crystal & case & method & remark & R(H-H) in the transition-state geometry, new bond [angstrom] & d(Si–H) at the TS (bond cleaved) [angstrom] & d(Ge–H) at the TS (bond cleaved) [angstrom] & lower bound on the imaginary mode frequency at the first-order saddle point [cm^-1] \\
\hline
otherwise adsorbate-free Si0.5Ge0.5(001) 2×1 surface, epitaxially strained to Si (−2.0%) & reaction H* + H* → H2(g) (recombinative desorption) at neighbouring atoms of two dimers in one row (Si-H and Ge-H), 2.36 nm² supercell & r2SCAN+rVV10 & one random arrangement of the alloy & 0.85 & 2.03 & 2.11 & 291 \\